| Compound | Space group | Case | Method | Remark | Work function Φ [eV] |
|---|---|---|---|---|---|
| Ti<sub>2</sub>Co(101) slab | I4/mmm | 11.3 Å film | r2SCAN meta-GGA | doubtful | 3.05 |